Computed values

At the PBE level, a sheet of CaSnO2 (both in-plane lattice constants changed by -1.6%) shows an ionization potential of 3.79 eV.

At the GW (G0W0 from PBE) level, TiSiC2 (P6_3mc, #186) shows a calculated smallest direct gap of 1.724 eV.

According to WC, KLaTi2O6 (Amm2, #38) has a hole mass (harmonic mean over directions) of 1.357 m_e.

At the r2SCAN+D3(BJ) level, sodium peroxide (Immm, #71) (-3.6% biaxial (010) strain at constant perpendicular cell length) shows a mean electron effective mass of 0.74 electron masses.

According to HSE06@PBE, antifluorite lithium telluride (-3% strain applied along the [001] axis) has a calculated band gap of 2.91 eV.

At the PBEsol level, a sheet of Sb2O2ClBr (+4.8% in-plane uniaxial strain perpendicular to the shortest lattice vector, other dimensions fixed) (remark: doubtful) shows an energy relative to the unstrained cell of 9.370 meV/atom.

At the HSE06@PBE level, Cd6S5Se (P3m1, #156) ((10-10) in-plane biaxial strain of -0.8%) shows a calculated smallest direct gap of 1.701 eV.

According to PBEsol, Y3In4N7 (C2/m) (on the lattice of Y3Sc4N7) (remark: doubtful) has a hole mass (harmonic mean over directions) of 0.605 m_e.

According to PBE, Y2Al2GeSi (C2/m, #12) ((100) in-plane biaxial strain of +3%) has a density of states within about 0.4 eV of the Fermi level of 0.315 states/eV per atom, an energy relative to the unstrained cell of 20.86 meV/atom and a mean in-plane stress, positive in tension of 5.190 GPa.

At the PBEsol level, GaAlP2 (P3m1, #156) shows an elastic constant C33 of 180.6 GPa and an elastic constant C44 of 38.59 GPa.

At the r2SCAN level, Ga4As3 (R-3m, #166) (remark: doubtful: it includes the strain energy of another functional's geometry) shows a formation energy of -0.05 eV per atom.

At the MACE-MPA-0 (machine-learned potential) level, Hf3Mo2WC3N3 (P31m) (+1% biaxial strain in the (0001) plane) shows a volume of 11.5 Å³ per atom.

At the PBE+U level, Eu5Mn2Si6 (R-3m, #166) shows a formation energy of -0.08 eV per atom.

At the PET-OMat-S (machine-learned potential) level, LiAgFeTe2 (C2/m, #12) (remark: not the ground state) shows a shear modulus (Hill average) of 13.45 GPa and a Young's modulus (Hill average) of 35.86 GPa.

At the GW (G0W0 from PBE) level, calcite-type gallium borate (R-3c, #167) shows a calculated band gap of 6.04 eV.

According to PBEsol, Li2MnF4 (Cmmm, #65) (remark: doubtful) has a hole mass (harmonic mean over directions) of 5.234 m_e.